{"compound": "Fe2AgS4", "space_group": "Fd-3m", "method": "SevenNet-0 (machine-learned potential)", "remark": "not the ground state", "polycrystalline P-wave velocity [km/s]": 5.255, "S-wave velocity of the polycrystalline material [km/s]": 2.117, "elastic Debye temperature θD [K]": 276.2}
{"compound": "ZnGe2O5", "space_group": "P-1", "method": "DFT-HSE06", "computed band-gap energy [eV]": 4.05}